Calculated properties

According to r²SCAN, Ca3Th2ZrN6 (space group C2/m, #12) has a nearest-neighbour Zr–N distance of 2.24 Å, a nearest-neighbour Th–N distance of 2.42 Å and a nearest-neighbour Ca–N distance of 2.44 Å.

At the r2SCAN+rVV10 level, C15H13Cl2CoN5S (space group P-1) shows a nearest-neighbour C–H distance of 1.08 Å, a nearest-neighbour C–N distance of 1.15 Å, a dNN(N–N) of 1.31 Å, a dNN(C–C) of 1.39 Å, a nearest-neighbour C–S distance of 1.71 Å and a nearest-neighbour Co–N distance of 1.94 Å.

According to r²SCAN, Au14InSn (space group P4/mmm, #123) has a dNN(Au–Au) of 2.90 Å, a nearest-neighbour Au–In distance of 2.94 Å and a nearest-neighbour Au–Sn distance of 2.96 Å.

According to r²SCAN, Y8SiAs4S3 (space group R-3m) has a nearest-neighbour Y–Si distance of 2.84 Å, a nearest-neighbour Y–As distance of 2.85 Å and a nearest-neighbour Y–S distance of 2.87 Å.